{"compound": "SiO2 on polar GaN surfaces", "system": "added O atom (bonded to 1 H at 0.97 Å and 2 Ga at 1.99 to 2.01 Å; 0.6 Å into the amorphous SiO2 from the interface at the Ga face (0001) of GaN) at a Ga dangling bond (backed by three N) with added OH (charge 0; 0.4 Å into the amorphous SiO2 from the interface at the Ga face (0001) of GaN) in a stack", "method": "PBEsol ΔSCF on HSE06 geometries", "remark": "atoms' shifts narrowly missed their lab check; one small model of the interface", "O 1s chemical shift from the average binding energy in the bulk-like region of the amorphous SiO2 in the absence of the defect [eV]": -0.23, "O 1s binding energy shift due to initial-state effects, relative to the line averaged over the interior of the amorphous SiO2 before the defect is introduced [eV]": 0.92, "O 1s binding energy shift arising from final-state effects, relative to the average line inside the amorphous SiO2 in the absence of the defect [eV]": -1.15}
{"compound": "Si(111)–SiO2 interface model 2", "system": "O atom (bonded to 2 Si at 1.60 to 1.62 Å with an angle of 161°; 4.1 Å from the defect's centre; 1.9 Å into the amorphous SiO2 from the interface) at a Si dangling bond (backed by three Si, a centre of the Pb family) (charge 0; spin moment 1 μB; 1.1 Å into the Si from the interface) in a stack", "method": "HSE06 ΔSCF", "remark": "atoms' shifts narrowly missed their lab check; one small model of the interface; the mean of any spin-split line", "O 1s chemical shift from the average binding energy in the bulk-like region of the amorphous SiO2 in the absence of the defect [eV]": -0.47}
{"compound": "amorphous Al2O3 capped with amorphous HfO2", "system": "O atom (bonded to 1 Al at 1.71 Å and 1 Hf at 1.95 Å with an angle of 152°; 3.2 Å from the defect's centre; 0.4 Å into the amorphous HfO2 from the interface) at an O vacancy with added F (charge +1; 0.1 Å into the amorphous Al2O3 from the interface) in a stack", "method": "PBEsol ΔSCF on HSE06 geometries", "remark": "atoms' shifts narrowly missed their lab check; one small model of the interface; includes a wider rearrangement of the stack; atoms move off their sites", "O 1s chemical shift from the average binding energy in the bulk-like region of the amorphous HfO2 in the absence of the defect [eV]": -0.53, "O 1s binding energy shift due to initial-state effects, relative to the line averaged over the interior of the amorphous HfO2 before the defect is introduced [eV]": -0.93, "O 1s binding energy shift arising from final-state effects, relative to the average line inside the amorphous HfO2 in the absence of the defect [eV]": 0.40}
{"compound": "monoclinic ZrO2(010) between TiN(001) electrodes with 5.5 more O per nm²", "system": "O atom (bonded to 2 Ti at 1.94 to 2.07 Å and 1 Zr at 2.01 Å; 2.7 Å from the defect's centre; 1.7 Å into the monoclinic ZrO2(010) from the electrode's outer plane) at F on O's site (2.0 Å into the monoclinic ZrO2(010) from the electrode's outer plane) in a stack", "method": "PBEsol ΔSCF on r2SCAN geometries", "remark": "atoms' shifts narrowly missed their lab check; one small model of the interface; the shift's zero is unsure by a few tenths of an eV", "O 1s XPS chemical shift relative to the average binding energy 3–5.5 Å from the metal electrode in defect-free monoclinic ZrO2(010) [eV]": -0.62, "initial-state O 1s binding-energy shift with respect to the mean peak position 3–5.5 Å from the metal in monoclinic ZrO2(010) without the defect [eV]": 0.00, "final-state term of ΔEB(O 1s) relative to the mean EB at 3–5.5 Å from the metal in defect-free monoclinic ZrO2(010) [eV]": -0.62}
{"compound": "amorphous Ga-Zn oxide (Ga:Zn = 2:1)", "system": "O atom (neighbours Ga at 1.81 Å (which has 4 O), Ga at 1.86 Å (4 O), Zn at 1.91 Å (4 O)), defect-free, quenched sample 7", "method": "HSE06 ΔSCF on r2SCAN geometries", "remark": "not checked against measurements; a learned potential made the glass", "O 1s BE shift vs. mean O BE of the defect-free film [eV]": 0.70}
{"compound": "bare GaN(10-10)", "system": "O atom (in O4Ru; bonded to Ru, and to N of the surface) of reacted RuO4 (split into O3Ru (on Ga and N) and O (on Ga)), coverage 1.01 per nm²", "method": "r2SCAN ΔSCF on r2SCAN+rVV10 geometries", "remark": "not checked against measurements; other products may be lower; less sure, as electrons probably drifted into a level that the hole pulls down", "O 1s core-electron binding energy shift (ΔCEBE) relative to O bound to Ru in an isolated RuO4 molecule [eV]": -1.91, "electronic relaxation part of the oxygen 1s XPS shift, referenced to O attached to Ru in RuO4 vapour [eV]": -2.11}
{"compound": "hydroxylated w-ZnO(0001) with a bridging OH coverage of 5.6 nm⁻²", "system": "O atom (in C2H7InNO; bonded to H and In) of the adsorbed product of the step O-In(NMe2)2* + H2O → O-In(NMe2)(OH)* + HNMe2 (earlier: In(NMe2)3 monomer binds at O-H and loses NMe2 as HNMe2), adsorbed at an areal density of 0.92/nm²", "method": "PBEsol ΔSCF on r2SCAN+rVV10 geometries", "remark": "not checked against measurements; the slab has an unscreened polarization field; the product may have lower forms", "EB(O 1s) − EB(O 1s of O bonded to 2 H in gas-phase H2O) [eV]": -5.73}
{"compound": "amorphous In-Ga-Zn-O (In:Ga:Zn = 1:3:2)", "system": "O atom (of a hydroxyl; neighbours Ga at 1.95 Å (which has 4 O), Zn at 2.00 Å (5 O), Zn at 2.22 Å (4 O); H at 1.003 Å; 1.0 Å from the defect) at interstitial H (charge +1; as a hydroxyl; nearest metals Ga at 2.3 Å, Zn at 2.4 Å, Zn at 2.5 Å, Zn at 2.7 Å and Ga at 2.9 Å)", "method": "r2SCAN ΔSCF", "remark": "a learned potential made the glass; includes a lasting rearrangement of the glass; without the cell's charged background, about 0.2 eV higher per unit of positive charge", "O 1s BE shift vs. mean O BE of the defect-free film [eV]": 1.69}
{"compound": "N-incorporated SiO2 on the polar surfaces of 4H-SiC", "system": "O atom (bonded to 1 C at 1.43 Å and 1 Si at 1.62 Å with an angle of 135°; 2.6 Å from the defect's centre; 0.6 Å into the amorphous SiO2 from the interface at the C face (000-1) of 4H-SiC) at interstitial H (charge +1; at the interface at the C face (000-1) of 4H-SiC) in a stack", "method": "r2SCAN ΔSCF on HSE06 geometries", "remark": "atoms' shifts narrowly missed their lab check; one small model of the interface", "O 1s chemical shift from the average binding energy in the bulk-like region of the amorphous SiO2 in the absence of the defect [eV]": 0.22}
{"compound": "amorphous InGa3Zn2O8 capped with amorphous Al2O3", "system": "O atom (bonded to 1 H at 0.97 Å, 1 Zn at 2.01 Å and 1 Sn at 2.02 Å; bonded to the added H and Sn; 1.5 Å into the amorphous InGa3Zn2O8 from the interface) at Sn on Ga's site with added H (charge +2; 0.6 Å into the amorphous InGa3Zn2O8 from the interface) in a stack", "method": "HSE06 ΔSCF", "remark": "atoms' shifts narrowly missed their lab check; one small model of the interface; includes a wider rearrangement of the stack; an unsure alignment", "XPS binding-energy shift of O 1s from the same atom's defect-free value [eV]": 1.51}
{"compound": "adsorbate-free Pt(111)", "system": "O atom (bonded to H and C, and to Pt of the surface) of intact adsorbed EtOH, adsorbed at an areal density of 0.94/nm²", "method": "PBEsol ΔSCF on r2SCAN+rVV10 geometries", "remark": "not checked against measurements", "core-level O 1s binding-energy shift (relative to O bonded to H and C in gaseous EtOH, after adding the adsorbate-free surface's work function) [eV]": -0.75}
{"compound": "amorphous In-Ga-Zn oxide (In:Ga:Zn = 1:4:1)", "system": "O atom (of those within 4 Å) whose 1s level changes most at an O vacancy (charge +2)", "method": "LAK ΔSCF on r2SCAN geometries", "remark": "not checked against measurements; a learned potential made the glass; without the cell's charged background, about 0.2 eV higher per unit of positive charge; most sites include a lasting rearrangement of the glass", "O 1s core-level shift (CLS) averaged over 34 sites and referenced to the mean O binding energy in the defect-free film [eV]": 0.28, "minimum ΔEB(O 1s) over 34 sites, referenced to the mean for O in the defect-free film [eV]": -0.69, "highest O 1s core-level shift among 34 sites, relative to the mean O 1s binding energy of the defect-free film [eV]": 1.26, "average O 1s binding energy of the 4 sites bonded to 2 Ga and 1 Zn minus the average for O in the defect-free film [eV]": 0.53, "mean O 1s core-level binding-energy shift over the 11 sites bonded to 3 Ga (relative to the O mean in the defect-free film) [eV]": 0.46, "average O 1s binding energy of the 3 sites bonded to 1 Ga and 2 Zn minus the average for O in the defect-free film [eV]": -0.12}
{"compound": "amorphous oxide of In and Ga in the atomic ratio 1:2", "system": "O atom (of a hydroxyl; neighbours Ga at 1.92 Å (which has 4 O), Ga at 2.13 Å (5 O), In at 2.42 Å (6 O); H at 0.991 Å; 0.99 Å from the defect) at interstitial H (charge -1; as a hydroxyl; nearest metals Ga at 2.4 Å, Ga at 2.5 Å, Ga at 2.6 Å, Ga at 2.6 Å and In at 2.8 Å)", "method": "LAK ΔSCF on r2SCAN geometries", "remark": "a learned potential made the glass; metals trap two of the electrons, and in HSE06 such forms are almost never as stable as charge +1; includes a lasting rearrangement of the glass; without the cell's charged background, about 0.2 eV higher per unit of positive charge", "O 1s BE shift vs. mean O BE of the defect-free film [eV]": 0.56}
{"compound": "amorphous HfO2 on monolayer WS2", "system": "O atom (bonded to 3 Hf at 2.00 to 2.18 Å; 2.4 Å from the defect's centre; 4.1 Å into the amorphous HfO2 from the interface) at an O vacancy (charge +1; spin moment 1 μB; 3.2 Å into the amorphous HfO2 from the interface) in a stack", "method": "r2SCAN ΔSCF on HSE06+D3(BJ) geometries", "remark": "atoms' shifts narrowly missed their lab check; one small model of the interface; the mean of any spin-split line", "XPS binding-energy shift of O 1s from the same atom's defect-free value [eV]": 0.45}
{"compound": "amorphous HfO2 on amorphous In3GaZn2O8", "system": "O atom (bonded to 1 Zn at 1.98 Å, 1 Hf at 2.01 Å and 1 In at 2.11 Å; 6.5 Å from the defect's centre; 0.7 Å into the amorphous In3GaZn2O8 from the interface) at an O vacancy with added 2 H (charge +4; 0.3 Å into the amorphous In3GaZn2O8 from the interface) in a stack", "method": "PBEsol ΔSCF on HSE06 geometries", "remark": "atoms' shifts narrowly missed their lab check; one small model of the interface; includes a wider rearrangement of the stack; the passivant doesn't stay bonded at the defect", "O 1s chemical shift from the average binding energy in the bulk-like region of the amorphous In3GaZn2O8 in the absence of the defect [eV]": 0.34, "O 1s binding energy shift due to initial-state effects, relative to the line averaged over the interior of the amorphous In3GaZn2O8 before the defect is introduced [eV]": 0.37, "O 1s binding energy shift arising from final-state effects, relative to the average line inside the amorphous In3GaZn2O8 in the absence of the defect [eV]": -0.03}
{"compound": "o-phase Hf0.5Zr0.5O2(100) on an amorphous SiO2 layer", "system": "O atom (bonded to 2 Zr at 2.06 to 2.22 Å and 2 Hf at 2.11 to 2.38 Å; 2.7 Å from the defect's centre; 2.9 Å into the orthorhombic Hf0.5Zr0.5O2 from the interface) at an O vacancy (charge +2; 4.5 Å into the orthorhombic Hf0.5Zr0.5O2 from the interface) in a stack", "method": "PBEsol ΔSCF on HSE06 geometries", "remark": "atoms' shifts narrowly missed their lab check; one small model of the interface; the alloy is an ordered stand-in", "ΔBE O 1s vs. the mean reference line in pristine orthorhombic Hf0.5Zr0.5O2 [eV]": 0.62, "initial-state (ground-state) contribution to the O 1s CLS vs. the mean line in pristine orthorhombic Hf0.5Zr0.5O2 [eV]": 0.55, "final-state part of the O 1s CLS vs. the mean line in the interior of defect-free o-Hf0.5Zr0.5O2 [eV]": 0.07}